Computed values

[DFT-r2SCAN] AsP3Rh4Ti4 (P-43m): energy at which optical absorption first reaches 10 per micrometre = 2.209 eV, reflectance at 589 nm = 49.09 %, 589 nm refractive index = 5.678, Im(ñ) at 589 nm = 0.135, 193 nm refractive index = 2.597, Im(ñ) at 193 nm = 2.266
[DD-RSH-CAM] Al6GaN8Sc (P3m1), +2.4% uniaxial strain along [0001]: energy at which optical absorption first reaches 10 per micrometre = 5.757 eV, reflectance at 589 nm = 11.83 %, 589 nm refractive index = 2.049, Im(ñ) at 589 nm = 0.000, 193 nm refractive index = 2.473, Im(ñ) at 193 nm = 0.338